[r²SCAN] Sc5Mg2Pt2Ag (space group P4/mbm): product of resistivity and electron mean free path along the least favourable axis = 34.9 ×10⁻¹⁶ Ω m²
[r2SCAN+rVV10] BiLaCa2N (space group P4/mmm): product of resistivity and electron mean free path along the least favourable axis = 24.3 ×10⁻¹⁶ Ω m²